Simulation summary

Hf2Si (I4/mcm), Si 2p core level, reference: silicon, in space group 227 | DFT-r2SCAN | E_B referred to the Fermi level 98.22 eV | XPS binding energy shift -0.57 eV | initial-state component of the XPS chemical shift -0.38 eV | final-state contribution to the core-level shift -0.19 eV
ZrCl4 (P2/c), electrons | r2SCAN + spin-orbit coupling | thermopower S with 1e+18 carriers/cm³ at 900 K -835 μV/K | thermopower S with 1e+19 carriers/cm³ at 900 K -636 μV/K | thermopower S with 1e+20 carriers/cm³ at 900 K -438 μV/K | thermopower S with 1e+21 carriers/cm³ at 900 K -239 μV/K
monoclinic B2F3Gd3O6 (No. 15) | DFT-r2SCAN | rms vibrational amplitude of gadolinium along a single axis at T = 0 K 0.031 Å | rms vibrational amplitude of boron along a single axis at T = 0 K 0.051 Å | rms vibrational amplitude of oxygen along a single axis at T = 0 K 0.054 Å | rms vibrational amplitude of fluorine along a single axis at T = 0 K 0.064 Å
Y2HfN3 (P-3m1) | DFT-r2SCAN | Drude plasma frequency in the a direction 5.5 eV | plasma frequency ω_p along c 4.6 eV